Simulation summary

## missing N atom near the SiO2-on-Si3N4 interface, 3.6 Å into the amorphous Si3N4 from interface 2, at a site bonded to 3 Si
HSE06 results
remark: one site in one model; shallow levels aren't counted
stable charge state at the VBM of amorphous Si3N4: 1 e
stable charge state with the Fermi level at the conduction band minimum of a-Si3N4: -2 e